Calculated properties

1. K3Pr2ErTe6 [C2/m]: r²SCAN+rVV10 average K Bader charge 0.79 e, average Pr Bader charge 1.79 e, average Er Bader charge 1.82 e, average Te Bader charge -1.30 e
2. Ba4RhAg [C2/c, monoclinic]: r²SCAN+rVV10 average Ba Bader charge 0.89 e, average Rh Bader charge -1.96 e, average Ag Bader charge -1.58 e
3. Al2BiAs [I-42d, tetragonal]: r²SCAN+rVV10 average Al Bader charge 1.85 e, average Bi Bader charge -1.65 e, average As Bader charge -2.06 e
4. Pu2ClF4 [R-3m]: r²SCAN+U average Pu Bader charge 2.02 e, average Cl Bader charge -0.78 e, average F Bader charge -0.81 e